Calculated properties

Task: estimate the BEEF-vdW result for HfZrTiSe6 (space group P312, no. 149).
Answer: bulk modulus B0 20 GPa

Task: estimate the DFT (LDA) result for YAlN2 (space group C2/m, no. 12).
Answer: bulk modulus B0 138 GPa

Q: What does AM05 give for BaAgSn3 (space group I4mm, no. 107)?
A: The bulk modulus B0 is 49 GPa.

Task: estimate the PET-OMAD-S (machine-learned potential) result for SrZnSn3 (space group I4mm).
Answer: bulk modulus B0 46 GPa

Task: estimate the BEEF-vdW result for BeAg2SiS4 (space group I-42m, no. 121).
Answer: bulk modulus B0 63 GPa

Task: estimate the SevenNet-0 (machine-learned potential) result for Ba3Ga2O6 (space group I4/mmm, no. 139).
Answer: bulk modulus B0 98 GPa

Q: What does DFT-PBEsol give for CaInGe (space group C2/m)?
A: The bulk modulus B0 is 49 GPa.

Q: What does DFT-PBEsol give for Ca2HfTiSb4 (space group P2/m, no. 10)?
A: The bulk modulus B0 is 60 GPa.

Q: What does SevenNet-l3i5 (machine-learned potential) give for Rh2AgCu3 (space group P4/mmm) (remark: doubtful: it relaxed to a cell whose proportions differ from the given one's by over 8%)?
A: The bulk modulus B0 is 162 GPa.

Q: What does MACE-MPA-0 (machine-learned potential) give for WMo2Cr (space group F-43m, no. 216)?
A: The bulk modulus B0 is 327 GPa.

Task: estimate the DFT-r2SCAN result for pseudocubic Si3P4 (space group P-43m, no. 215).
Answer: bulk modulus B0 79 GPa

Q: What does PET-OMat-S (machine-learned potential) give for In4Ga3P3As4 (space group R3m)?
A: The bulk modulus B0 is 56 GPa.

Q: What does PET-MAD-S 1.6 (machine-learned potential) give for Ga4AlP2Bi2Sb (space group Cm, no. 8)?
A: The bulk modulus B0 is 55 GPa.

Q: What does GAM give for Ga5AlP2As4 (space group R3)?
A: The bulk modulus B0 is 62 GPa.

Task: estimate the PET-MAD-S 1.6+D3(BJ) (machine-learned potential) result for SrAl2S2Se2 (space group Cccm).
Answer: bulk modulus B0 40 GPa

Q: What does DFT-HSE06 give for Ca2MgGa3 (space group R-3m, no. 166)?
A: The bulk modulus B0 is 44 GPa.

Q: What does SevenNet-0 (machine-learned potential) give for TiVGe (space group I4/mmm, no. 139)?
A: The bulk modulus B0 is 136 GPa.

Task: estimate the DFT-r2SCAN result for Pd4Al7In (space group P-43m, no. 215).
Answer: bulk modulus B0 117 GPa

Q: What does PET-OMat-S (machine-learned potential) give for NiZnGa (space group Amm2, no. 38)?
A: The bulk modulus B0 is 101 GPa.

Task: estimate the MACE-MPA-0 (machine-learned potential) result for Pt4TiGa3Ge4 (space group P-43m, no. 215).
Answer: bulk modulus B0 103 GPa

Task: estimate the DFT-PBEsol result for RuPtAl2 (space group P4/mmm).
Answer: bulk modulus B0 218 GPa

Q: What does PET-OMat-S (machine-learned potential) give for Lu4C2SbAs (space group P-6m2)?
A: The bulk modulus B0 is 91 GPa.

Task: estimate the DFT-HSE06 result for BaPt4In (space group F-43m, no. 216).
Answer: bulk modulus B0 136 GPa

Task: estimate the PET-OMat-S (machine-learned potential) result for Ru4CoAl5 (space group P4/mmm).
Answer: bulk modulus B0 189 GPa